compound; space group; system; method; atomic shift from the bulk-truncated position perpendicular to the vicinal plane (positive toward the vacuum) [Å]; mean bond strain with respect to the bulk crystal [%]; centroid of the occupied d-projected DOS with respect to EF [eV]; magnetic moment on the atom [μB]
Co (cobalt); Fm-3m, cubic; [011] step on the (100) surface, vicinal (3 -1 1), 3.7 Å terraces, step height 1 ML, no reconstruction, Co site with CN = 7 for r_cut = 2.94 Å; PBEsol; -0.11; -2.1; -2.06; 1.83